Calculated properties

compound & symmetry & system & theory & V/N [Å3/atom] \\
\hline
La$_{4}$ZnAs$_{4}$O & P-43m & -1.5% biaxial strain in the (001) plane & SevenNet-l3i5+D3(BJ) (machine-learned potential) & 24.4 \\
W$_{5}$Mo$_{2}$C$_{7}$ & Cm & - & DFT-r2SCAN & 10.4 \\
TaTiS$_{2}$Te$_{2}$ & P-6m2 & - & PBE+D3(BJ) & 21.4 \\
Fe$_{7}$Pt$_{8}$Ni & Cmmm & at 4 GPa & DFT-PBEsol & 13.1 \\